rev-vdW-DF2//r2SCAN+rVV10 predicts that the etch step (*Si)(*SiH)SiF2 + H2O(g) → (*Si)SiF2(OH) + *SiH2 (H2O breaking the Si-Si chain bond; once the site has reacted with 1 HF) on Si(110) whose top-layer Si atoms each carry one H (1.25 nm² supercell) (remark: not checked against measurements) has an adsorption energy of the reactant in the initial state, negative when bound of -0.20 eV, a reaction energy ΔEr from the isolated reactants to the product of -0.07 eV and a reaction energy from the separated reactants to the product, at the best site found of -0.33 eV.
HSE06-D3(BJ)//r2SCAN+rVV10 predicts that the reaction O-Zr(NEtMe)3* + NH3 → O-Zr(NH2)(NEtMe)2* + HNEtMe (co-reactant's ligand exchange; following O-H* + Zr(NEtMe)4 → O-Zr(NEtMe)3* + HNEtMe; the grafted Zr is bonded to one O and one OH of the surface) on hydroxylated α-cristobalite SiO₂(101) with 4.9 single silanols per nm² (1.63 nm² supercell) (remark: not checked against measurements) has a ΔE_ads before reaction (negative if bound) of -0.76 eV, an energy of the separated products relative to the separated reactants of 0.45 eV, a reaction energy for the lowest-energy site found, between separated reactants and separated products of -0.06 eV, a reaction energy to the adsorbed product state, referenced to the separated reactants, before desorption of -0.30 eV and an energy of desorption of the gaseous product of 0.76 eV.